Al4 As3 B1 Sb2 (R3m), at a pressure of 1 GPa; DFT-HSE06; theoretical VBM–CBM gap: 0.00 eV
Cd1 Li1 Na1 O2 (C2/m); DFT-HSE06; theoretical VBM–CBM gap: 2.45 eV
Co4 Mn1 Mo3 (I4/mmm); DFT-PBEsol (remark: doubtful); magnetization M: 0.13 μ_B/atom
C1 Ta1 Ti2 (P63/mmc); DFT-PBEsol; ΔEf: -0.45 eV per atom
TaNbVN3 (P-6); SevenNet-0 (machine-learned potential); softest optical mode frequency at q = 0 (negative if unstable): 77.28 cm⁻¹
Al3 In1 N6 Sc2 (P-3m1); DFT-r2SCAN; ΔEf: -1.37 eV per atom
Hf2 O1 Si1 (P63/mmc), (0001) plane strained biaxially by +0.5%; r²SCAN+SOC; cell volume per atom: 14.5 Å³ per atom
Ag1 Ga1 Ir1 Rh1 (F-43m); DFT-PBEsol; mean density of states in a window of roughly ±0.2 eV centred on EF: 1.011 states/eV per atom; mean carrier speed at the Fermi energy: 3.547 10⁵ m/s; arithmetic mean of the Voigt and Reuss shear moduli: 51.77 GPa; Hill-averaged Young's modulus: 143.9 GPa; elastic stiffness c11: 250.4 GPa; elastic stiffness c12: 201.4 GPa
Lu2Ni2Ga (Immm); DFT-r2SCAN; K0: 110 GPa
Si1 Sn1 (P-6m2), (0001) plane strained biaxially by -0.8%; DFT-HSE06; theoretical VBM–CBM gap: 0.72 eV
Cu1 Rh1 (P4/mmm); DFT-r2SCAN; Drude ħω_p (c-axis component): 6.164 eV; orientationally averaged ρλ figure of merit: 6.295 10⁻¹⁶ Ω m²; resistivity–mean free path product in the basal plane: 5.717 10⁻¹⁶ Ω m²; ρλ along the c-axis: 7.892 10⁻¹⁶ Ω m²
In1 Mg1 Pd1 Sn1 (P3m1); PET-MAD-S 1.6 (machine-learned potential); softest optical mode frequency at q = 0 (negative if unstable): 71.82 cm⁻¹